{"formula": "ordered SnS₁.₅Se₀.₅", "sg": "Cm", "xc": "PBEsol+D3", "remark": "doubtful: it includes the strain energy of another functional's geometry", "relative energy vs. P21/m ordering [meV/atom]": 1.064}
{"formula": "ordered Hf₀.₂₅Ti₀.₇₅Si", "sg": "Pm", "case": "ordered, space group Pm, 40% unlike pairs", "xc": "LDA", "remark": "doubtful: it includes the strain energy of another functional's geometry", "relative energy vs. P21/m ordering [meV/atom]": 0.039}
{"formula": "Pt2SSe3", "sg": "P-1", "xc": "r²SCAN+rVV10", "remark": "doubtful: it includes the strain energy of another functional's geometry", "relative energy vs. P21/m ordering [meV/atom]": 1.625}
{"formula": "In2SeS", "sg": "P2/m", "xc": "MACE-MPA-0+D3(BJ) (machine-learned potential)", "relative energy vs. P21/m ordering [meV/atom]": -0.035}
{"formula": "CoFe", "sg": "C2/c", "xc": "TPSS", "remark": "doubtful: it includes the strain energy of another functional's geometry", "relative energy vs. P21/m ordering [meV/atom]": -30.48}
{"formula": "Al₃CoNi₂", "sg": "C2/m", "xc": "EAM (force field)", "relative energy vs. P21/m ordering [meV/atom]": 8.630}
{"formula": "ZrTi3Si4", "sg": "Pm", "xc": "SevenNet-l3i5 (machine-learned potential)", "relative energy vs. P21/m ordering [meV/atom]": -0.254}
{"formula": "HfN₃Zr₂", "sg": "C2/m", "xc": "PBE+rVV10L", "remark": "doubtful: it includes the strain energy of another functional's geometry", "relative energy vs. P21/m ordering [meV/atom]": 0.500}
{"formula": "C₄Ta₃V", "sg": "C2/m", "case": "chemically ordered, R3̄m", "xc": "LDA (VWN)", "remark": "doubtful: it includes the strain energy of another functional's geometry", "relative energy vs. P21/m ordering [meV/atom]": -2.872}
{"formula": "ordered HfSe₁.₅Te₀.₅", "sg": "Cm", "case": "chemically ordered, P3m1", "xc": "PBE+D3(BJ)", "relative energy vs. P21/m ordering [meV/atom]": -3.442}
{"formula": "N₃TiZr₂", "sg": "C2/m", "xc": "r²SCAN+rVV10", "remark": "doubtful: it includes the strain energy of another functional's geometry", "relative energy vs. P21/m ordering [meV/atom]": -3.584}